Computed values

holmium dodecaboride (HoB<sub>12</sub>) (Fm-3m, no. 225); DFT (r2SCAN); ħω_p (intraband, unscreened): 5.42 eV; lowest plasmon energy ħω_pl: 1.56 eV; spectral width of the transmission window above the plasmon: 0.00 eV; solar absorptance of an opaque sample: 52 %; light transmittance τ<sub>v</sub> of a 10 nm layer: 47 %; average interband contribution to Im(ε) in the 800–2500 nm range: 4.5
indium monoselenide (InSe) (Pmmn, no. 59); r2SCAN+rVV10; ħω_p (intraband, unscreened): 2.47 eV; minimum unscreened ħω_p over polarizations: 1.09 eV; lowest plasmon energy ħω_pl: 1.07 eV; onset of interband transitions: 1.25 eV; spectral width of the transmission window above the plasmon: 0.18 eV; solar absorptance of an opaque sample: 65 %